Simulation summary

When Ti(0001) with one Ti atom 4.5 Å below the surface replaced by F (F does not stay on-site when relaxed) is calculated with rev-vdW-DF2 (remark: magnetic, but relaxed without spin), the height of F relative to the top atomic plane of the clean surface is -3.43 Å, the Δr(F) relative to the lattice site is 1.86 Å, the r(F–nearest Ti) is 2.14 Å, the Bader charge of the fluorine atom is -0.88 e and the greatest distance moved by a host atom is 0.24 Å.